Computed values

Calculations on NaLiCuF6 in P-31c with BLYP yield a total magnetic moment per atom of 0.11 μB per atom. With hybrid DFT (HSE06), we obtain for Ba2RuPbS6 in P4/mmm (external pressure of 2 GPa) a total magnetic moment per atom of 0.31 μB per atom.